First-principles data

At the SevenNet-0 (machine-learned potential) level, trigonal LiHgBiF6 [P3] shows an E_f of -2.15 eV per atom.

At the MS-PBEl level, orthorhombic TaRhPt [Imm2] shows an E_f of -0.64 eV per atom.

According to DFT-PBEsol, monoclinic ordered Sn0.5Ge0.5 [C2/m] has an E_f of 0.08 eV per atom.

At the DFT-PBEsol level, tetragonal ordered IrGa0.5Al0.5 [P4/mmm] shows an E_f of -0.67 eV per atom.

At the AM05 level, monoclinic Li2LaYTe4 [P2/m] shows an E_f of -1.34 eV per atom.

At the r2SCAN+SOC level, monoclinic RbSnH2 [C2] shows an E_f of -0.15 eV per atom.

At the DFT-r2SCAN level, rhombohedral Ca4P2HI [R-3m] shows an E_f of -1.33 eV per atom.

At the MS2 level, Ti5Fe [P4/mmm] (remark: doubtful: it includes the strain energy of another functional's geometry) shows an E_f of -0.11 eV per atom.

At the DFT-PBEsol level, monoclinic InGaPAs [Pm] shows an E_f of -0.25 eV per atom.

According to LAK, tetragonal LaRuSn [P4/nmm] has an E_f of -0.59 eV per atom.

At the DFT-r2SCAN level, rhombohedral DyAlO3 [R-3c] shows an E_f of -3.50 eV per atom. As measured, DyAlO3 (perovskite, Pnma) has a formation enthalpy of -1794.6 kJ/mol (298 K).

At the DFT-HSE06 level, rhombohedral YRhH6 [R-3m] shows an E_f of -0.51 eV per atom.

According to DFT-HSE06, trigonal RuCu2 [P-3m1] has an E_f of 0.23 eV per atom.

According to DFT-HSE06, HfZrSnC [P63mc] has an E_f of -0.90 eV per atom.

At the DFT-HSE06 level, CaAgLaGa [F-43m] (remark: doubtful: it includes the strain energy of another functional's geometry) shows an E_f of -0.45 eV per atom.

At the DFT-HSE06 level, KNO2 [C2] shows an E_f of -0.92 eV per atom. In experiments on KNO2 (rhombic), the formation enthalpy is -88.39 kcal/mol (298 K).

According to DFT-r2SCAN, monoclinic TaV2N [C2/m] has an E_f of -0.84 eV per atom.

At the rVV10 level, SrPbCu2O2Se2 [P3m1] shows an E_f of -1.05 eV per atom.

At the MACE-MPA-0 (machine-learned potential) level, Fe2InB2 [Cmmm] (remark: not the ground state) shows an E_f of -0.14 eV per atom.

According to r2SCAN+SOC, Rb2SnH6 [Fm-3m] has an E_f of -0.07 eV per atom.

According to DFT-HSE06, orthorhombic NbMo2In9 [Fmmm] has an E_f of 0.16 eV per atom.

At the DFT-HSE06 level, monoclinic InGa2AlSb4 [C2/m] shows an E_f of 0.05 eV per atom.

According to BLYP, tetragonal ordered Sn0.2Si0.8C [I-4m2] (remark: doubtful: it includes the strain energy of another functional's geometry) has an E_f of 0.01 eV per atom.

At the SCAN+rVV10 level, orthorhombic MgCdZn2S4 [Amm2] (remark: doubtful: it includes the strain energy of another functional's geometry) shows an E_f of -1.05 eV per atom.

According to DFT (LDA), In4NSb3 [Pmm2] (remark: doubtful: it includes the strain energy of another functional's geometry) has an E_f of 0.06 eV per atom.

According to MS-PBEl, trigonal Ti6N [P-31m] has an E_f of -0.54 eV per atom.

According to DFT-r2SCAN, tetragonal TiAu4Zn3 [P4/mmm] has an E_f of -0.28 eV per atom.

At the DFT-r2SCAN level, monoclinic GaAl3As3Sb [Cm] shows an E_f of -0.49 eV per atom.

According to PET-OMAD-S (machine-learned potential), orthorhombic Al3BP2As2 [Pmm2] has an E_f of -0.27 eV per atom.

At the revTPSS level, tetragonal NaAlSiO4 [I-4] shows an E_f of -2.76 eV per atom. When NaAlSiO4 (nepheline, P63) is measured, the formation enthalpy is -2110.3 kJ/mol (single crystal).

At the SCAN level, hexagonal InCu [P6_3/mmc] shows an E_f of 0.00 eV per atom.

According to SevenNet-0 (machine-learned potential), monoclinic Sr2ZnCdO2Se2 [Cm] has an E_f of -1.72 eV per atom.